Simulation summary

Formula  Case  Functional  Remark  Initial-state oxygen 1s core-electron binding energy minus its mean value in the film without defects [eV]  Initial-state contribution to the O 1s binding energy shift, referenced to the same atom with no defect present [eV]
amorphous In2O3  O atom (bonded to 4 In; 3.01 Å from the defect) at an O vacancy holding two H (charge +2; as one H on metal and a hydroxyl; the missing O was bonded to 4 In; nearest metals In at 2.0 Å, In at 2.1 Å, In at 2.7 Å, In at 2.8 Å and In at 3.8 Å)  r2SCAN  not checked against measurements; a learned potential made the glass; without the cell's charged background, about 0.2 eV higher per unit of positive charge; with the core hole its sign may differ  0.22  0.33